DFT results

## Co2Au2In3Al3 (space group Pm, #6), -2.4% biaxial strain in the (001) plane
PBE results
distance from Al to its farthest first-shell neighbor: 3.066 Å
perpendicular strain ε_⊥ along the (001) normal: 3.399 %

## CoAl7 (space group P2/m, #10), +3% biaxial strain in the (001) plane
PBEsol results
distance from Al to its farthest first-shell neighbor: 2.922 Å
perpendicular strain ε_⊥ along the (001) normal: -2.864 %

## In3Al3Sb3PAs2 (space group Cm), at 1 GPa
PBEsol results
distance from Al to its farthest first-shell neighbor: 2.672 Å
volume change: -1.754 %

## WRuCuAl (space group Pmmm, #47), at 2.5 GPa
r2SCAN results
distance from Al to its farthest first-shell neighbor: 3.054 Å
volume change: -1.055 %

## ordered Nb0.5Ta0.5Al3 (space group C2/m, #12), +2% biaxial strain in the (001) plane
PBE results
distance from Al to its farthest first-shell neighbor: 2.945 Å
perpendicular strain ε_⊥ along the (001) normal: -1.068 %

## SnAl2 (space group Immm, #71), -1.6% biaxial strain in the (010) plane
PBE results
distance from Al to its farthest first-shell neighbor: 3.170 Å
perpendicular strain ε_⊥ along the (010) normal: 1.203 %

## Sc2InAlN4 (space group P2/m), -0.5% biaxial strain in the (001) plane
LDA results
distance from Al to its farthest first-shell neighbor: 2.150 Å
perpendicular strain ε_⊥ along the (001) normal: 0.238 %

## Cu3Al (space group Pmmn, #59), -3% biaxial strain in the (001) plane
r2SCAN results
distance from Al to its farthest first-shell neighbor: 2.624 Å
perpendicular strain ε_⊥ along the (001) normal: 2.849 %

## GaAl5P6 (space group Cm), -0.8% uniaxial strain along [010]
PBEsol results
distance from Al to its farthest first-shell neighbor: 2.371 Å
average lateral strain: 0.207 %

## LiCaAlP2 (space group Pmmm, #47), -0.75% biaxial strain in the (001) plane
PBE results
distance from Al to its farthest first-shell neighbor: 2.453 Å
perpendicular strain ε_⊥ along the (001) normal: 2.103 %

## Ga7AlP6Sb2 (space group Pm), -3% biaxial strain in the (001) plane
PBEsol results
distance from Al to its farthest first-shell neighbor: 2.550 Å
perpendicular strain ε_⊥ along the (001) normal: 2.329 %

## LaCu2AlO4 (space group C2/m), at 2.5 GPa
PBEsol results
distance from Al to its farthest first-shell neighbor: 2.037 Å
volume change: -2.070 %

## Ti3Co2Al2 (space group C2/m), +0.75% biaxial strain in the (001) plane
PBEsol results
distance from Al to its farthest first-shell neighbor: 3.222 Å
perpendicular strain ε_⊥ along the (001) normal: -0.827 %

## Al4PAs3 (space group Amm2), -0.8% biaxial strain in the (001) plane
PBEsol results
distance from Al to its farthest first-shell neighbor: 2.458 Å
perpendicular strain ε_⊥ along the (001) normal: 0.804 %

## GaAl2P3 (space group C222, #21), -2% biaxial strain in the (010) plane
PBEsol results
distance from Al to its farthest first-shell neighbor: 2.352 Å
perpendicular strain ε_⊥ along the (010) normal: 1.954 %

## CoNiAl2 (space group Cmcm, #63), +2% biaxial strain in the (001) plane
PBE results
distance from Al to its farthest first-shell neighbor: 2.920 Å
perpendicular strain ε_⊥ along the (001) normal: -1.229 %

## InGa4Al3N8 (space group Cm), +2% uniaxial strain along [001]
PBE results
distance from Al to its farthest first-shell neighbor: 1.952 Å
average lateral strain: -0.475 %

## Pt3Ni3Al2 (space group Pmmm)
PBE results
distance from Al to its farthest first-shell neighbor: 2.769 Å

## Ga5AlAs6 (space group Cm, #8), +0.75% biaxial strain in the (001) plane
PBE results
distance from Al to its farthest first-shell neighbor: 2.496 Å
perpendicular strain ε_⊥ along the (001) normal: -0.344 %

## ordered Ga0.5Al0.5P (space group Cm, #8), +1.2% uniaxial strain along [010]
r2SCAN results
distance from Al to its farthest first-shell neighbor: 2.376 Å
average lateral strain: -0.280 %

## Sc2GaAl3N6 (space group Cm, #8), +1% uniaxial strain along [001]
PBEsol results
distance from Al to its farthest first-shell neighbor: 1.985 Å
average lateral strain: -0.290 %

## In4AlP2Sb3 (space group Imm2, #44), -0.5% biaxial strain in the (001) plane
r2SCAN results
distance from Al to its farthest first-shell neighbor: 2.662 Å
perpendicular strain ε_⊥ along the (001) normal: 0.528 %

## Ga2AlAs3 (space group Imm2), +1.5% biaxial strain in the (001) plane
PBEsol results
distance from Al to its farthest first-shell neighbor: 2.473 Å
perpendicular strain ε_⊥ along the (001) normal: -1.469 %

## Be5Fe2Al4 (space group C2/m, #12), +1.2% biaxial strain in the (001) plane
PBE results
distance from Al to its farthest first-shell neighbor: 3.001 Å
perpendicular strain ε_⊥ along the (001) normal: -0.536 %

## W3Al (space group Immm, #71), +3.6% uniaxial strain along [001]
PBE results
distance from Al to its farthest first-shell neighbor: 3.148 Å
average lateral strain: -1.052 %

## AlTaO4 (space group Pbcn, #60)
PBEsol results
distance from Al to its farthest first-shell neighbor: 1.920 Å

## La2YAl3O9 (space group Cmmm, #65)
PBE results
distance from Al to its farthest first-shell neighbor: 1.910 Å

## La2GaAlO6 (space group C2/m, #12), -1% biaxial strain in the (001) plane
LDA results
distance from Al to its farthest first-shell neighbor: 1.881 Å
perpendicular strain ε_⊥ along the (001) normal: 0.664 %

## Al2O3 (space group Pna2_1, #33), -2.4% biaxial strain in the (010) plane
r2SCAN results
distance from Al to its farthest first-shell neighbor: 2.239 Å
perpendicular strain ε_⊥ along the (010) normal: 2.046 %

## In6GaAlN8 (space group Pm, #6), -1.5% biaxial strain in the (001) plane
PBE results
distance from Al to its farthest first-shell neighbor: 2.027 Å
perpendicular strain ε_⊥ along the (001) normal: 0.969 %

## Ga3AlN4 (space group Cm), +2% biaxial strain in the (001) plane
PBE results
distance from Al to its farthest first-shell neighbor: 1.944 Å
perpendicular strain ε_⊥ along the (001) normal: -1.395 %

## Sc2YAl3O9 (space group Cmmm, #65), at 4 GPa
PBE results
distance from Al to its farthest first-shell neighbor: 1.852 Å
volume change: -2.112 %